According to harmonic transition-state theory on rev-vdW-DF2, the decomposition of surface-bound CH3C to surface-bound CH2C and hydrogen adatom on Ru(10-11) (remark: this method missed its lab check on barriers) has a log10 of the forward rate constant in s⁻¹ (200 °C) of 7.1, a log10 of the forward rate constant in s⁻¹ (300 °C) of 8.0, a log10 of the forward rate constant in s⁻¹ (400 °C) of 8.7 and a log10 of the backward rate constant in s⁻¹ (300 °C, per site at unit coverages) of 7.9. At the harmonic transition-state theory on r2SCAN+rVV10//rev-vdW-DF2 level, cyclo[CH(O)CHCHCHCHCH]* → C6H6* + O* on Mo(321) (remark: the same calculation in rev-vdW-DF2 missed its lab check on barriers) shows a log10 of the forward rate constant in s⁻¹ (200 °C) of 11.1, a log10 of the forward rate constant in s⁻¹ (300 °C) of 11.6, a log10 of the forward rate constant in s⁻¹ (400 °C) of 11.9 and a log10 of the backward rate constant in s⁻¹ (300 °C, per site at unit coverages) of -3.9.